Simulation summary

r2SCAN+D4 predicts that (C$_{3}$H$_{3}$N$_{3}$)$_{2}$(I$_{2}$) (space group No. 2) has an E$_{hull}$ (compound itself excluded from the hull) of 309 meV per atom.